4H-SiC, point defect Ta_i, 4H polytype, charge +3 / DFT-PBEsol (remark: from a small supercell, whose images affect the defect strongly) / on-site force constant of Ta along the softest direction: 33.1 eV/Å² / Ta self-force constant in the principal direction of intermediate stiffness: 35.5 eV/Å² / on-site IFC of Ta (stiffest axis): 42.1 eV/Å²